First-principles data

Within rev-vdW-DF2, atomic Si adlayer on Ni(111) (surface cell area 0.85 nm²) (remark: not checked against measurements) is found to have a mean formation energy per adsorbate (1.2 per nm², against SiH4(g) and H2(g)) of -0.85 eV, a mean formation energy per adsorbate (11.8 per nm², against SiH4(g) and H2(g)) of -1.01 eV, a mean formation energy per adsorbate (13.0 per nm², against SiH4(g) and H2(g)) of -0.97 eV, a mean formation energy per adsorbate (14.2 per nm², against SiH4(g) and H2(g)) of -0.93 eV and a mean formation energy per adsorbate (18.9 per nm², against SiH4(g) and H2(g)) of -0.55 eV.